We ran vdW-DF-cx on Nb2Se5 [I4/mmm] and found that its calculated E_g is 0.00 eV.
When Mo4InSe8 [F-43m] (+3% uniaxial strain along [110]) is calculated with DFT (PBE) (remark: doubtful: the gap is so narrow that the bands may be crossed or inverted), the calculated E_g is 0.02 eV.
We ran HSE06@PBE on Al2GaInN4 [Pm] and found that its calculated E_g is 2.86 eV.
When ordered ZnS0.5Se0.5 [P3m1] is calculated with PBE+U, the calculated E_g is 1.72 eV.
We ran rSCAN on Ta2Mo2S5Se3 [Pm] (+1% biaxial strain in the (001) plane) and found that its calculated E_g is 0.00 eV.
When zirconium disilicide (ZrSi2) [I4/mmm] is calculated with DFT (PBE), the calculated E_g is 0.00 eV. In experiments on ZrSi2 (Cmcm), the band gap is 0 eV (metallic, no gap).
When CdAs2 [I4122] (+3% biaxial strain in the (001) plane, other dimensions held) is calculated with PW91, the calculated E_g is 0.00 eV. Measurements on unstrained CdAs2 (I4122) find a band gap of 1.0 eV (298 K).
We ran hybrid DFT (HSE06) on Ti2ScKO6 [Amm2] and found that its calculated E_g is 4.03 eV.
When rock-salt LiBr [Fm-3m] is calculated with HSE06@PBE, the calculated E_g is 6.16 eV. As measured, LiBr (Fm-3m) has a band gap of 7.9 eV.
We ran r2SCAN+rVV10 on boron oxide (B2O3) [R-3c] (+2% equibiaxial strain in (0001)) and found that its calculated E_g is 5.15 eV. Measurements on unstrained B2O3 (phase not stated) find a band gap of 9.0 eV.
When TiWO5 [I4mm] is calculated with hybrid DFT (HSE06), the calculated E_g is 1.92 eV.
When LuTaO4 [P2/c] is calculated with DFT (PBE), the calculated E_g is 4.45 eV.
When AlGaInN3 [P3m1] is calculated with GW (G0W0@PBE), the calculated E_g is 1.46 eV.
We ran GW (G0W0@PBE) on zinc-blende BP [F-43m] and found that its calculated E_g is 1.92 eV. In the lab, it shows a band gap of 2.1 eV (indirect).
We ran HSE06@PBE on a sheet of GeSn3O4 and found that its calculated E_g is 3.29 eV.
We ran GW (G0W0@PBE) on GaScCu2O4 [P-3m1] and found that its calculated E_g is 1.96 eV.